Simulation summary

Formula & System & Functional & Remark & Change in electronic energy from quartet to doublet [eV] \\
\hline
gaseous CoCp(C2Me2)⁺ & quartet, cation of: (2-butyne)(cyclopentadienyl)cobalt & PBE0-D3(BJ)//ωB97X-D3(BJ) & the doublet is spin-contaminated, so the true gap may differ much & 0.44 \\